reaction Rh(hfac)(CO)2(g) + 2 NH3(g) → Rh(s) + CF3CHO(g) + 2 HCN(g) + 3 CO(g) + 1/2 H2(g) + 3 HF(g), hfac: hexafluoroacetylacetonate / r2SCAN+rVV10//rev-vdW-DF2 (remark: this method missed its lab check, putting depositions too far uphill) / reaction energy from total electronic energies 6.14 eV / reaction free energy at 200 °C with each gas at 1 bar 0.67 eV / reaction free energy at 300 °C with each gas at 1 bar -0.34 eV / reaction free energy at 400 °C with each gas at 1 bar -1.34 eV